Computed values

compound, space group, case, theory, result
MgPdInSn, P3m1, -, r2SCAN+SOC, calculated E_g 0.00 eV
Ba2SrTe3, P-3m1, -, DFT-PBEsol, average volume per atom 39.8 Å³/atom
CsNa4Cl5, Immm, -, DFT-r2SCAN, calculated E_g 5.29 eV
SnPtS2Se2, P-3m1, -2% biaxial strain in the (0001) plane, r2SCAN+rVV10, average volume per atom 22.3 Å³/atom